Computed values

compound  space group  case  theory  remark  result
NbTaTi₄P₂  Amm2, no. 38  -  rev-vdW-DF2  -  V/N 15.5 Å³ per atom
TaYN₂O  Pnma, no. 62  (110) face, t_film = 9.2 Å  r2SCAN+rVV10  doubtful: it includes the strain energy of another functional's geometry  surface energy 2.24 J/m^2
Nb₅Te₄  I4/m, no. 87  (110) face, t_film = 7.3 Å  DFT-PBEsol  -  surface energy 0.61 J/m^2
BiScBa₂O₆  R-3, no. 148  v_Ba× center, 30 atoms per supercell  DFT (r2SCAN)  -  highest spin moment of any atom 0.247 μB